Simulation summary

Within r²SCAN, trigonal O₈Si₃Sn [P3m1, No. 156] is found to have a formation energy of -2.55 eV/atom. Within PBE, Mg8S4Se3Te [P3m1] (+2.25% biaxial strain in the (0001) plane) is found to have a cell length a of 4.267 Å, a cell parameter along the c axis of 26.83 Å, a ρ of 2.697 g cm⁻³, a mean NN distance of 2.534 Å, a shortest S–neighbor distance in the first coordination shell of 2.449 Å and a longest S–neighbour distance in the first coordination sphere of 2.556 Å.